At the r2SCAN+rVV10 level, a polar Pca2_1 Hf0.5Zr0.5O2(001) slab between the (110) faces of two molybdenum electrodes shorted together (8 cation planes thick, ordered alloy, bcc Mo strained to fit the film, abrupt single-domain model, polarization counted from cubic fluorite, with Pt in place of the metal of the electrode's first plane at its top interface, polarized away from the top interface, planes counted from the interface that the polarization points away from) (remark: not checked against measurements; an electrode reconstructed) shows an out-of-plane polar off-centering of cations relative to anions in cation plane 2 of 0.24 Å, an out-of-plane polar off-centering of cations relative to anions in cation plane 3 of 0.26 Å, an out-of-plane polar off-centering of cations relative to anions in cation plane 4 of 0.26 Å, an out-of-plane polar off-centering of cations relative to anions in cation plane 5 of 0.26 Å, an out-of-plane polar off-centering of cations relative to anions in cation plane 6 of 0.26 Å and an out-of-plane polar off-centering of cations relative to anions in cation plane 7 of 0.25 Å.

At the LAK ΔSCF on r2SCAN geometries level, a Ga atom (with a share of the trapped electrons; neighbours O at 1.88, 1.93 and 1.94 Å; nearest metal Zn at 2.40 Å; 1.53 Å from the defect) at an O vacancy with one H 3.6 Å away (charge -1; as H on metal; the missing O was bonded to 2 In and 1 Zn; the metals nearest to the vacant site are Zn at 1.4 Å, Ga at 1.5 Å, In at 2.4 Å, Zn at 2.9 Å and Zn at 3.5 Å) in InGaZnO4 quenched into the amorphous state at 3 K ps⁻¹ (remark: not checked against measurements; a learned potential made the glass; metals trap two of the electrons, and in HSE06 such forms are almost never as stable as charge +1; without the cell's charged background, about 0.2 eV higher per unit of positive charge) shows a core-electron binding energy shift ΔCEBE of Ga 2p from the Ga mean in the defect-free film of -0.37 eV.

At the r²SCAN level, a complex of a Zn-site vacancy and a Cl substitutional on Te in ZnTe (charge -1, C3v symmetry, local vibrational mode: the only one, mostly of atoms other than the defect's Cl, in a phonon gap) (remark: its lab check passed, but had no case like this) shows a Δω (³⁵Cl → ³⁷Cl), harmonic, at the defect's Cl atom of -0.3 cm^-1.

At the r2SCAN molecular dynamics level, the recoil ejection of H from the surface of hydroxylated monoclinic HfO2(-111), with 2.3 terminal OH, 2.3 bridging OH and 2.3 H2O per nm² (kick along the outward normal to the H atom, which has 1 H-O bond to the surface and is outermost, 1.31 nm² cell at 0 K, one trajectory after a recoil of 5.961 eV) shows a largest force drawing H back toward the surface of 5.40 eV/Å, a height gained by the hydrogen atom at the force maximum of 0.62 Å, a trajectory angle to the surface normal upon detachment of the hydrogen of 51 deg, an in-plane kinetic energy of H on leaving the surface of 0.38 eV, a total kinetic energy of the slab atoms at the moment the H comes clear of 0.11 eV and a largest substrate-atom displacement u_max at the instant the emitted H gets clear of 0.15 Å.

At the r2SCAN+rVV10 level, an isolated slab with 6 metal-atom layers built from bulk P21/c HfO2 in the (-111) orientation (with 2 H2O taken up on each face, doped with 1 Al for Hf and 1 interstitial H per 44 Å² cell, dopants in the outermost cation layer) (remark: not checked against measurements) shows a mean CN_eff(Al) of 4.8, an average bond length d_avg at the Al site of 1.871 Å, an average Bader charge of Al of 2.50 e, a minimum Al–H distance of 3.05 Å and an average change in bond vectors far from the dopants of 0.00 Å.

According to RPBE on r2SCAN geometries, Bi on Ta's site in amorphous Ni50Ta50 (mean over sites) (remark: the same calculation in r2SCAN missed its lab check; a learned potential made the glass; some hops end in hardly any well; only 2 sites gave a value; sites were chosen for an easy hop of the host's atom) has a vacancy-assisted diffusion activation energy measured from the Ta self-diffusion value (difference of migration barriers, less the binding to the vacancy) of -1.07 eV.

At the r2SCAN+rVV10//rev-vdW-DF2 level, the reaction SiHCl3* → SiCl3* + H* on Ni/Si-terminated NiSi(111) precovered with 1.7 CH2CHCH2 per nm² (1.16 nm² cell) (remark: the same calculation in rev-vdW-DF2 missed its lab check on clean surfaces' barriers) shows an activation energy from the adsorbed reactant of 0.12 eV and a ΔETS relative to the clean surface (gas-phase reference for both) of -0.19 eV.

According to r2SCAN on HSE06 geometries, a complex of an O-on-N antisite defect and an Al substitutional on Si in Si2N2O [Cmc21] (charge -1, spin 1/2, about C1 symmetry, nucleus: N with 3 Si at 1.73 to 1.74 Å, 2.73 Å from the atom with the most spin) (remark: this charge is never the stable one) has a quadrupolar coupling constant CQ for nitrogen-14 of -2.02 MHz and a spin-up minus spin-down electron count in the atom's Voronoi cell of 0.052 electrons.

According to PBEsol on r2SCAN geometries, a single Ni impurity in hydrogenated a-SiC with 42% H (charge 0, mean over cells) (remark: not checked against measurements; the glass is a bond-switching model) has an effective migration barrier over 10 Å, measured from the lowest site of 1.86 eV.

At the r²SCAN level, an O atom (bonded to 2 Ga and 2 Zn; 3.41 Å from the defect) at interstitial H (charge -1; as a hydroxyl; nearest metals Ga at 2.4 Å, Ga at 2.6 Å, Zn at 2.6 Å, Ga at 2.7 Å and Zn at 2.9 Å) in amorphous Ga-Zn mixed oxide with a molar Ga-to-Zn ratio of 5:1 (remark: such values missed their lab check; a learned potential made the glass; metals trap two of the electrons; includes a lasting rearrangement of the glass) shows an oxygen-17 quadrupolar coupling C_Q of -1.06 MHz and an asymmetry parameter of the nuclear quadrupole interaction of 0.85.

According to r2SCAN molecular dynamics, the recoil ejection of F from the surface of fluorinated bixbyite In2O3(111), with 3.4 bridging F per nm² (kick along the outward normal to the F atom, which has 2 F-In bonds to the surface and is outermost, 1.78 nm² cell at 0 K) (remark: not checked against measurements) has a residual outward Ek of escaped F (est., E_recoil = 7.572 eV) of 2.41 eV.

At the r2SCAN with semicore states level, an O atom (bonded to 1 Ga and 2 Zn at 1.83 to 1.90 Å) in amorphous Ga-Zn mixed oxide with a molar Ga-to-Zn ratio of 1:2 (defect-free, quenched sample 6) (remark: such values missed their lab check; a learned potential made the glass) shows an oxygen-17 quadrupolar coupling C_Q of 4.46 MHz.

According to DLPNO-CCSD(T)/CBS//B3LYP-D4 plus ωB97M-V/SMD solvation, the aqueous cleavage of the Si-O bond of Si(OH)2F-OSi(OH)3 (a cluster model of SiO2) by HF2⁻ (1 further explicit water, etchant at 1 mol/L, associative path) (remark: this method missed its lab check; the change with temperature is unreliable; with so few waters the barrier may be far off) has a common logarithm of the transition-state theory (TST) rate per bond per second in 1 molar etchant at 80 °C of 6.5.

According to PBE0-D3(BJ)/SMD//B3LYP-D4, the aqueous cleavage of the Si-Si bond of SiH(SiH3)2-SiH3 (a cluster model of silicon) by HF2⁻ (2 further explicit waters, etchant at 1 mol/L, associative path) (remark: this method missed its lab check) has a maximum Gibbs energy rise from the reactants or any minimum to a later transition state at 25 °C of 113.7 kJ mol⁻¹ and a common logarithm of the transition-state theory (TST) rate per bond per second in 1 molar etchant at 25 °C of -7.1.

According to harmonic transition-state theory on rev-vdW-DF2, the reaction SiH3CH3* → CH3* + SiH3* on Si-terminated PtSi(011) (axes b < a < c) precovered with 15.8 Si per nm² (1.58 nm² cell) (remark: this method missed its lab check on clean surfaces' barriers; the surface itself rearranges; the layer rearranges into a lower form than its reference; the search may have missed a lower arrangement of the layer) has a log10 of the backward rate constant in site⁻¹ s⁻¹ at 300 °C and unit coverages of -14.5.

According to DD-PBE0 on HSE06 geometries, a complex of a N-site vacancy and a Be substitutional on Al in AlN (charge +1, spin 1/2, about Cs symmetry, nucleus: N with 4 Al at 1.83 to 1.93 Å, 3.13 Å from the atom with the most spin, mean of 2 alike) has a ¹⁴N isotropic hyperfine coupling constant of 5.04 MHz, a ¹⁴N dipolar HFCC A_dip (A∥ = A_iso + 2A_dip) of 1.38 MHz, a quadrupolar coupling constant CQ for nitrogen-14 of 0.40 MHz and a spin-up minus spin-down electron count in the atom's Voronoi cell of 0.027 electrons.

At the RPBE//rev-vdW-DF2 level, Ru(C2H5)Cl3 adsorbed on Al/Ru-terminated RuAl(110) (remark: the same calculation in rev-vdW-DF2 missed its lab check) shows a formation energy taking Ru(s), CH4(g), HCl(g) and H2(g) as the reference states of 0.22 eV.

At the HSE06 on r2SCAN+rVV10 geometries level, wurtzite BeO with Zn on 8.33% of the cation sites (stress-free, one quasi-random Be44Zn4O48 cell, lowest unconstrained path found for polarization reversal in 48 formula units) (remark: not checked against measurements) shows an energy barrier to polarisation reversal, ΔEb of 45.9 meV per formula unit.

At the HSE06 level, F on O's site in amorphous Ga-Zn oxide (Ga:Zn = 2:1) (mean over 7 sites with 2 Ga + 1 Zn around the replaced O) (remark: a learned potential made the glass; not checked against measurements) shows an O-vacancy filling reaction energy vs. ½F2 (q_empty = 0, q_filled = +1, EF at CBM, favorable below zero) of -3.86 eV.

At the PBE0-D3(BJ)/SMD//B3LYP-D4 level, the aqueous cleavage of the W-O bond of WO2(OH)-OWO2OH (a cluster model of WO3) by OH⁻ (1 further explicit water, etchant at 1 mol/L, hydrolysis) (remark: this method missed its lab check; the metal has fewer neighbors than in many solids, so may react far more easily than its film; the metal may hold too few waters; with so few waters the barrier may be far off; ωB97M-V's barriers on metals are below measured ones; forms with a further bridge, which can be much lower, were left out) shows a maximum Gibbs energy rise from the reactants or any minimum to a later transition state at 25 °C of 17.0 kJ mol⁻¹ and a common logarithm of the transition-state theory (TST) rate per bond per second in 1 molar etchant at 25 °C of 9.8.

At the r²SCAN level, an O atom (bonded to 1 In, 1 Ga and 1 Zn; 3.16 Å from the defect) at an O vacancy holding one H (charge -1; as H on metal; the missing O was bonded to 2 In and 2 Zn; nearest metals In at 2.0 Å, Zn at 2.0 Å, In at 2.1 Å, Zn at 2.3 Å and Ga at 3.4 Å) in amorphous In-Ga-Zn-O (In:Ga:Zn = 2:1:2) (remark: such values missed their lab check; a learned potential made the glass; it may ionize in a larger cell; metals trap two of the electrons, and in HSE06 such forms are almost never as stable as charge +1) shows an oxygen-17 quadrupolar coupling C_Q of 4.88 MHz and an asymmetry parameter of the nuclear quadrupole interaction of 0.08.

At the LC-ωPBE-D3(BJ)/SMD//B3LYP-D4 with no outer waters and a literature proton hydration energy level, the aqueous [Cu(C2H6O2)(H2O)5]²⁺/[Cu(C2H6O2)(H2O)2]⁺ couple with release of 3 H2O (ligand, in any protonation state: ethylene glycol) (remark: the same calculation in ωB97M-V/SMD missed its lab check; the method's mean absolute error on like measurements is 0.44 V) shows a standard potential E° vs. SHE of 0.77 V.

At the rev-vdW-DF2 level, RuOF4 adsorbed on Ru(0001) already carrying 5.9 CH3 adsorbates per square nanometre (1.02 nm² cell) shows a net adsorbate charge (Bader partitioning of the electron density) of -1.89 e, a ΔWF on adsorption of 1.79 eV and a wavenumber of the stiffest harmonic adsorbate mode of 575 cm^-1.

At the LAK with a full core hole on r2SCAN geometries level, an O atom (neighbours Zn at 2.02 Å (which has 4 O), In at 2.16 Å (5 O), In at 2.16 Å (6 O), In at 2.39 Å (7 O)) in amorphous In-Ga-Zn-O (In:Ga:Zn = 4:1:1) (defect-free, quenched sample 6, 1 eV broadening, energy scale calibrated to ZnO's measured peak) (remark: not checked against measurements; a learned potential made the glass) shows an O K-edge XANES peak height (absolute cross section, peak 1 of 2) of 1.01 Mb and a X-ray absorption cross-section σ at the 2nd of 2 O K-edge peaks of 0.92 Mb.